Simulation summary

Compound & Space group & Case & Theory & Remark & Result \\
\hline
lithium tantalum oxide LiTaO3 & R3c, rhombohedral & structure type LiNbO3, compressive load ∥ [10-10], other σij = 0 & DFT (r2SCAN) & - & d(Li–O) of the most stretched bond at compressive strain εc = 10% 2.031 Å; d(Li–O) of the most stretched bond at compressive strain εc = 12% 2.039 Å; d(Li–O) of the most stretched bond at compressive strain εc = 14% 2.055 Å; d(Li–O) of the most stretched bond at compressive strain εc = 16% 2.082 Å \\
LiNbO3 & R3c & LiNbO3-type structure, in biaxial tension in (0001), equal strains in the plane, free along its normal & DFT (r2SCAN) & past the first instability in r2SCAN & separation of the lithium–oxygen neighbours most extended by the load when biaxially strained by 6% 2.296 Å; separation of the lithium–oxygen neighbours most extended by the load when biaxially strained by 8% 2.438 Å; separation of the lithium–oxygen neighbours most extended by the load when biaxially strained by 8.5% 2.476 Å; separation of the lithium–oxygen neighbours most extended by the load when biaxially strained by 9% 2.529 Å; separation of the lithium–oxygen neighbours most extended by the load when biaxially strained by 10% 2.625 Å; separation of the lithium–oxygen neighbours most extended by the load when biaxially strained by 12% 2.926 Å \\